RPBE gives As at the Σ5 (210)/[001] symmetric tilt GB in body-centred cubic Mo (solute coverage of one atom per 0.89 nm²) (remark: the same calculation in r2SCAN missed its lab check) a ΔE_seg for the most stable segregation site, bulk Mo substitutional reference (negative = attractive) of -1.48 eV.